| Formula | Case | Functional | Shortest interfacial N-Ti bond, adsorbate N to substrate Ti [angstrom] |
|---|---|---|---|
| imidazole adsorbed on bare TiN(100) | 0.86 intact molecules per nm² | vdW-DF2 | 2.31 |